Au4Ag2Li3 in C2/m, with the lattice vectors of Au4Cu2Li3 by DFT (PBEsol) -> density of states within about 0.2 eV of the Fermi level 0.237 states/eV per atom
L12 AuCu3 in Pm-3m, [001], [110] shear strain component = +3.6% by optB86b-vdW -> density of states within about 0.2 eV of the Fermi level 0.290 states/eV per atom, mean Fermi velocity 8.686 10⁵ m/s
YOs2Ge2 in I4/mmm by MGGAC -> density of states within about 0.2 eV of the Fermi level 0.634 states/eV per atom
GaAl2BSb4 in Imm2 by DFT-LDA -> density of states within about 0.2 eV of the Fermi level 0.439 states/eV per atom
Zr2CuAsP in P3m1 by HSE06 hybrid DFT (remark: doubtful: the run may have ended in a false, metastable or unconverged electronic or spin state) -> density of states within about 0.2 eV of the Fermi level 0.381 states/eV per atom
In4AlNSb4 in R3m by HSE06 hybrid DFT -> density of states within about 0.2 eV of the Fermi level 0.091 states/eV per atom
Au3AsS3Te in R3m, on the lattice of Ag3AsS3Te by DFT-LDA -> density of states within about 0.2 eV of the Fermi level 0.462 states/eV per atom
GeSbTe3 in R3m, (0001)-plane biaxial strain: +4.5% by DFT-LDA -> density of states within about 0.2 eV of the Fermi level 0.729 states/eV per atom
Hf5Co in Cmmm by DFT (PBEsol) -> density of states within about 0.2 eV of the Fermi level 1.117 states/eV per atom
cubic perovskite LaTiO3 by SCAN -> density of states within about 0.2 eV of the Fermi level 0.411 states/eV per atom
Pt2PdNi3 in P3m1 by WC -> density of states within about 0.2 eV of the Fermi level 1.587 states/eV per atom, spin polarisation near the Fermi level -66.47 %, largest spin moment on one atom 0.863 μB
Cd2LaNi in Cmcm by BEEF-vdW -> density of states within about 0.2 eV of the Fermi level 0.524 states/eV per atom
Ca2Pt6Si in C2/m by DFT (PBEsol) -> density of states within about 0.2 eV of the Fermi level 0.347 states/eV per atom, shear modulus (Hill average) 60.09 GPa, Young's modulus (Hill average) 160.7 GPa, Poisson's ratio (Hill average) 0.337, longitudinal speed of sound in a polycrystal 4.235 km/s, transverse speed of sound in a polycrystal 2.099 km/s
WC-type TaN, (10-10)-plane biaxial strain: -1.2% by r2SCAN meta-GGA -> density of states within about 0.2 eV of the Fermi level 0.022 states/eV per atom, energy relative to the unstrained cell 8.209 meV/atom, mean in-plane stress, positive in tension -10.44 GPa
MgIr2Al2 in Pmmn by MS1 -> density of states within about 0.2 eV of the Fermi level 0.283 states/eV per atom
ZrB in Pnma by DFT (PBEsol) -> density of states within about 0.2 eV of the Fermi level 0.657 states/eV per atom, shear modulus (Hill average) 140.0 GPa, Young's modulus (Hill average) 333.1 GPa, Poisson's ratio (Hill average) 0.190, longitudinal speed of sound in a polycrystal 7.553 km/s, transverse speed of sound in a polycrystal 4.673 km/s
Ir by optB88-vdW -> density of states within about 0.2 eV of the Fermi level 0.983 states/eV per atom, mean Fermi velocity 7.517 10⁵ m/s
NbSn2Se2S4 in C2/m, -0.75% biaxial strain in the (001) plane by TM -> density of states within about 0.2 eV of the Fermi level 0.252 states/eV per atom
WPt5 in P4/mmm, at p = 16 GPa by DFT (PBEsol) -> density of states within about 0.2 eV of the Fermi level 1.110 states/eV per atom
Fe2CoGe in P4/mmm by HSE06 hybrid DFT -> density of states within about 0.2 eV of the Fermi level 0.268 states/eV per atom, spin polarisation near the Fermi level -13.20 %, largest spin moment on one atom 3.215 μB
Mo5Ru in C2/m by HSE12s -> density of states within about 0.2 eV of the Fermi level 0.590 states/eV per atom
NiAgF4 in C2/m, on the lattice of PdAgF4 by SCAN+rVV10 (remark: doubtful: the cells may be in different spin or electronic states, so their differences needn't come from the stated change) -> density of states within about 0.2 eV of the Fermi level 0.315 states/eV per atom
TiTa4Fe5 in P4/mmm, (001)-plane biaxial strain: -2.4% by DFT (PBEsol) (remark: doubtful) -> density of states within about 0.2 eV of the Fermi level 0.809 states/eV per atom, spin polarisation near the Fermi level 60.09 %, energy relative to the unstrained cell 16.34 meV/atom
TaWCo3Ni3 in Amm2 by DFT-LDA -> density of states within about 0.2 eV of the Fermi level 0.528 states/eV per atom